gallium(III) nitride, defect pair of Ga-site Li and N-site P, charge +1, spin 1/2, about C1 symmetry, nucleus: Ga with 4 N at 1.93 to 1.99 Å, 3.01 Å from the atom with the most spin / HSE06 hybrid DFT (remark: this charge is never the stable one; rough, as it's sensitive to the k-mesh; the isotropic part lacks core polarization) / A_iso(⁶⁹Ga) 23.2 MHz / anisotropic part (A∥ − a_iso)/2 of the ⁶⁹Ga hyperfine interaction 2.09 MHz